DFT results

KCdWTe₂Cl₃ (P3, no. 143) / r2SCAN+rVV10 (remark: with spin-orbit coupling) / ΔE vs. competing phases 72 meV/atom